According to harmonic transition-state theory on optB88-vdW//rev-vdW-DF2, the reaction AlH2* + CuCl* → AlH2Cl* + Cu* on Cu(111) (remark: the same calculation in rev-vdW-DF2 missed its lab check on barriers; the saddle is only one stage's, and another may be higher; DFT didn't follow the whole path) has a log10 of the site-normalized backward rate constant in s⁻¹ at unit coverages, 300 °C of 10.1.
According to PBEsol + Landauer transport, the C54 TiSi2(001) / 7 atomic planes of N-terminated rock-salt TiN(111) / C54 TiSi2(001) junction (listed from the bottom up, matched at 3:7:3 surface cells, strained by up to 3%, each crystal's close-packed rows turned from the last one's by 18° then 18°, with a the shortest axis and c the longest) (remark: the same calculation in r2SCAN missed its lab check on sharp joins of pure metals; an idealized interface) has an AR of 2.85 fΩ m², a mean electron reflectance of 60.7 % and a specific Landauer conductance (per unit area) of 0.2129 ×10¹⁵ S/m².
According to r2SCAN, an O atom (bonded to 2 In and 1 Zn; 2.77 Å from the defect) at an O vacancy (charge +2; the missing O was bonded to 2 In and 1 Ga; nearest metals In at 2.5 Å, In at 2.6 Å, Ga at 2.6 Å, Ga at 3.2 Å and Zn at 3.2 Å) in a-InGaZnO4 obtained at a quenching rate of 3 K ps⁻¹ (remark: not checked against measurements; a learned potential made the glass; without the cell's charged background, about 0.2 eV higher per unit of positive charge; with the core hole its sign may differ) has an O 1s BE shift (initial state only) vs. mean O BE of the defect-free film of -0.05 eV and an initial-state O 1s core-level binding energy shift relative to the same atom in the defect-free structure of 0.31 eV.
At the r2SCAN level, a Re substitutional on In in bixbyite indium sesquioxide [Ia-3] (in its lowest form at each charge) (remark: the supercell may bias an open shell's anisotropy; not checked against measurements) shows a min. slope of formation energy vs. (001) biaxial tensile strain across orientational variants of the defect, q = +2, EF = VBM of 18 meV/%, a biaxial strain coefficient of the defect formation energy ((001) plane, tensile positive), highest value over all orientations, charge state +2, Fermi energy at the valence-band edge of 34 meV/%, a lowest slope of formation energy vs. tensile strain among defect orientations, uniaxial stress along [110], charge +2, Fermi level at the valence band maximum of 5 meV/% and a strain coefficient of the formation energy (tension positive) for uniaxial loading along [110] with free lateral relaxation, most positive over orientations, charge +2, Fermi level at EV of 11 meV/%.
At the r2SCAN on HSE06 geometries level, a pair made of a C substitutional on O and the F interstitial in alpha-quartz silicon dioxide (charge 0, spin 1/2, about C1 symmetry, nucleus: Si with 3 O at 1.61 Å and 1 C at 1.82 Å, 1.82 Å from the atom with the most spin, mean of 2 alike) (remark: the isotropic part lacks core polarization) shows a ²⁹Si isotropic hyperfine coupling constant of 52.4 MHz and an anisotropic HF interaction constant b for ²⁹Si (defined by A∥ = a + 2b) of -2.10 MHz.
According to r2SCAN-D4//ωB97X-D3(BJ), the reaction C2F5Cl(g) + e⁻ → CF2ClCF2⁺(g) + F(g) + 2e⁻ (parent molecule: chloropentafluoroethane) has a 0 K thermochemical threshold energy of 14.08 eV.
At the harmonic transition-state theory on rev-vdW-DF2 level, the reaction hfac* + H2O* → Hhfac* + OH* on Ir(211) (Hhfac: hexafluoroacetylacetone (enol), hfac: hexafluoroacetylacetonate) (remark: this method missed its lab check on barriers) shows a log10 of the forward reaction rate per site in s⁻¹ at unit coverages and 200 °C of 9.9, a log10 of the forward reaction rate per site in s⁻¹ at unit coverages and 300 °C of 10.1, a log10 of the forward reaction rate per site in s⁻¹ at unit coverages and 400 °C of 10.2 and a log10 of the site-normalized backward rate constant in s⁻¹ at unit coverages, 300 °C of 9.2.
According to LAK + Landauer transport, the Σ19 (32-50)[0001] symmetric tilt grain boundary in hcp Ru (remark: the same calculation in r2SCAN missed its lab check; a lower structure may exist) has an AR of 0.410 fΩ m², a mean electron reflectance of 37.6 % and a specific Landauer conductance (per unit area) of 0.9181 ×10¹⁵ S/m².
At the LAK on r2SCAN geometries level, InGaZnO4 (R3m) with Sn on 6.25% of the Ga sites (7.7×10²⁰ cm⁻³) (crystal with Ga and Zn in separate layers, periodic array of neutral dopants, at the undoped r2SCAN lattice, no spin-orbit coupling) (remark: not checked against measurements) shows an EF relative to the CB edge (undoped host, equal number of excess electrons, jellium countercharge) of 0.973 eV.
At the r2SCAN level, wurtzite Al0.67Sc0.33N co-doped with Ca (4.17% of cation sites) and Si (4.17% of cation sites) (stress-free, one quasi-random Al28Sc16Si2Ca2N48 cell) shows a longitudinal bulk acoustic wave velocity along the c axis, open circuit of 8.72 km s⁻¹.
According to ωB97M-V//ωB97X-D3(BJ), gas-phase abstraction from SiH2I2 by atomic hydrogen to form SiHI2 and H2 has an Eckart κ(T) for the highest transition state at T = 100 °C of 1.6, an Eckart κ(T) for the highest transition state at T = 200 °C of 1.4, an Eckart κ(T) for the highest transition state at T = 300 °C of 1.2 and an Eckart κ(T) for the highest transition state at T = 400 °C of 1.2.
At the rev-vdW-DF2 level, the reaction SiCl4* → SiCl3* + Cl* on W(110) (remark: not checked against measurements) shows a ΔrE for separately adsorbed species of -2.68 eV.
According to DLPNO-CCSD(T)/CBS//B3LYP-D4 plus ωB97M-V/SMD solvation with no outer waters, the reaction of [Zn(H2O)6]²⁺ with C3H3NS in water to give [Zn(C3H3NS)(H2O)5]²⁺ and H2O (ligand, in any protonation state: thiazole) (remark: the same calculation in ωB97M-V/SMD missed its lab check; the method's mean absolute error on like measurements is 9.5 log units) has a log10 K_assoc at T = 25 °C of 0.8.
According to r2SCAN, lithium metatantalate (LiTaO3) [R3c] (LiNbO3-type structure, in uniaxial strain normal to (0001), lateral lattice held) (remark: past the first instability in r2SCAN) has a ΔV/V0 at 18.8% tensile strain of 18.8 %, a ΔV/V0 at 19.1% tensile strain of 19.1 %, a ΔV/V0 at 19.5% tensile strain of 19.5 % and a ΔV/V0 at 21% tensile strain of 21.0 %.
At the LDA on r2SCAN+rVV10 geometries level, a free-standing (100) slab of polar orthorhombic (Pca21) Hf0.5Zr0.5O2 with 2 cation layers (polar axis c, Hf and Zr in alternate planes, in-plane lattice relaxed, with areas as cut, bare, faces named by its polarization as cut) (remark: not checked against measurements; the film left that phase as it relaxed, and what it became depends on the search) shows a surface excess energy per unit area relative to the parent crystal, averaged over both sides of 1.023 J m-2, an energy with respect to the bulk monoclinic (P21/c) phase of 857.4 meV per cation and an E_vac(P+ face) − E_vac(P− face) of 0.00 eV.
At the r2SCAN level, an O atom (bonded to 3 Ga; 3.23 Å from the defect) at interstitial H (charge -1; as H on metal; nearest metals Ga at 1.6 Å, Zn at 1.8 Å, Ga at 2.9 Å, Ga at 3.2 Å and Zn at 3.2 Å) in amorphous Ga-Zn-O with Ga:Zn = 2:1 (remark: such values missed their lab check; a learned potential made the glass; usually not the lowest form at this charge; includes a lasting rearrangement of the glass) shows a C_Q(¹⁷O) of 5.90 MHz and a quadrupole asymmetry parameter η of 0.36.
According to scalar-relativistic CCSD(T), an isolated pair of neutral Fe and Tl atoms (lowest electronic state found, relative to the separate atoms) (remark: not checked against measurements) has a V(r = 0.8 Å) of 462.4 eV.
At the HSE06 level, a Sn substitutional on W in 2H-tungsten(IV) selenide [P6_3/mmc] (remark: a charge may not be stable) shows a maximum stable charge state, q_max of 1 e.
According to transition-state theory with Eckart tunneling on ωB97M-V//ωB97X-D3(BJ), the gas-phase reaction SiCl(CH3)3 + C6H5OH → Si(CH3)3(OC6H5) + HCl (second reactant: a molecular model of a phenolic hydroxyl; surface modeled: an oxidised carbon mask, or a resist) (remark: not checked against measurements) has a log10 of the per-collision reaction probability at 100 °C in the high-pressure limit of -21.1, a log10 of the per-collision reaction probability at 200 °C in the high-pressure limit of -18.0, a log10 of the per-collision reaction probability at 300 °C in the high-pressure limit of -16.0 and a log10 of the per-collision reaction probability at 400 °C in the high-pressure limit of -14.6.
At the HSE06 level, migration of the Ga interstitial in diamond cubic elemental silicon [Fd-3m] (path: the lowest for long-range travel, charge +1) (remark: the same calculation in r2SCAN missed its lab check) shows a ΔP_min, lowest principal value of the transition-state elastic dipole tensor less the orientational average of the ground-state one (P > 0 for expansion) of -9.1 eV, a middle principal value of the elastic dipole difference between the transition state and the orientational average of the ground state, positive for expansion of 6.8 eV and a largest principal value of the saddle-point elastic dipole tensor relative to the orientationally averaged ground-state dipole tensor (positive for lattice expansion) of 6.8 eV.
At the ωB97M-V//ωB97X-D3(BJ) level, the gas-phase dissociative electron attachment e⁻ + ZnMePh → ZnMe⁻ + Ph (remark: not checked against measurements) shows a 0 K thermochemical threshold energy of 2.76 eV.
According to r2SCAN + harmonic transition-state theory, a near-interface Ge dangling bond with three Ge back-bonds at GeO2/Ge(001) (1.5 Å into the Ge from interface 2, total charge 0, reaction: Ge• + HF → Ge-F + H) (remark: one path at one site in one model; the released atom ends up bonded, not free; more than one step, with one saddle converged; only H's modes are counted, with one too many at the saddle; no tunnelling; not checked against measurements) has a factor by which the reverse reaction is faster with hydrogen than with deuterium at 125 °C of 0.8 and a factor by which the reverse reaction is faster with hydrogen than with deuterium at 400 °C of 0.9.
At the r2SCAN level, the Mn interstitial in α-trisilicon tetranitride [P31c] shows a Bader charge on Mn for defect charge state q = +2 of 1.41 e, a Bader charge on Mn for defect charge state q = +1 of 0.90 e, a Bader charge on Mn for defect charge state q = 0 of 0.51 e and a Bader charge on Mn for defect charge state q = -4 of -0.46 e.
At the ωB97M-V/SMD//B3LYP-D4 level, Si-O bond breaking by H2O, with assistance from HF, in the water-solvated SiF3-OSiH3 cluster model of SiO2 (3 further explicit waters, etchant at 1 mol/L, an alternative to the lowest path found, associative path) (remark: this method missed its lab check) shows a Gibbs energy of activation at 25 °C taken as the largest increase from the reactants or any preceding minimum of 54.5 kJ/mol.